Task: estimate the MACE-MPA-0 (machine-learned potential) result for the (100) surface of TiSiC2 (space group P-4m2) (11.1 Å film).
Answer: surface energy 1.79 J/m²

Q: What does PBEsol give for TiCoNi<sub>2</sub>Si<sub>2</sub> (0 0 1) (space group P2<sub>1</sub>/m, #11) (13.9 Å film)?
A: The surface energy is 2.81 J/m².

Task: estimate the PET-OMAD-S (machine-learned potential) result for Sc<sub>3</sub>IrRh<sub>2</sub>Sn<sub>3</sub> (10-10) (space group P-62m, #189) (19.2 Å film).
Answer: surface energy 1.48 J/m²

Task: estimate the rev-vdW-DF2 result for Ir<sub>2</sub>Pt (0001) (space group P-3m1, #164) (6.7 Å film) (remark: doubtful: it includes the strain energy of another functional's geometry).
Answer: surface energy 2.96 J/m²